LAK gives RbMoBr6 in R-3m a density of states N(E) averaged over approximately E_F ± 0.2 eV of 0.671 states/eV per atom, a spin polarization P close to the Fermi level of 99.95 % and a max. atomic spin moment m_s of 1.159 Bohr magnetons.

revTPSS gives In₂Al₆AsPSb₆ in Cm, no. 8 (-4.5% biaxial strain in (001), no Poisson relaxation) (remark: doubtful: the gap is so narrow that the bands may be crossed or inverted) a theoretical E_gap of 0.13 eV.

PBEsol+DMFT predicts that MgNiGaO4 in Imma (+0.5% biaxial strain in the (100) plane) has a largest persistent d-electron local moment in the paramagnet of 0.960 Bohr magnetons, a maximum instantaneous local moment of a d shell of 1.373 Bohr magnetons and a mass enhancement factor of 3.929.

HSE12s gives TlSeS in P2₁/c, no. 14 (under an applied pressure of 3 GPa) a theoretical direct gap E_g,dir of 1.336 eV.

PET-OMAD-S (machine-learned potential) gives In2Ga4AlP7 in R3m an incompressibility of 73 GPa.

PBEsol predicts that SrCaIrGaO6 in Cm (remark: doubtful: two programs disagree under PBEsol) has a density of states N(E) averaged over approximately E_F ± 0.2 eV of 0.522 states/eV per atom and a spin polarization P close to the Fermi level of -33.78 %.

optPBE-vdW predicts that β-MoTe₂ (+2.25% [001]/[010] shear strain) has a density of states N(E) averaged over approximately E_F ± 0.4 eV of 0.364 states/eV per atom.

r2SCAN gives orthorhombic CaZrO3 in Pnma (+1.6% uniaxial strain along [010]) a strong-absorption onset (α = 10 μm⁻¹) of 4.912 eV, an optical reflectivity at a wavelength of 589 nm of 12.78 %, a real refractive index (589 nm) of 2.113, an absorption index k at 589 nm of 0.000, a real refractive index (193 nm) of 2.522 and an absorption index k at 193 nm of 1.310. Experimentally, unstrained CaZrO3 (orthorhombic perovskite, Pnma) has a refractive index of 2.06 (at 589 nm, greatest principal value).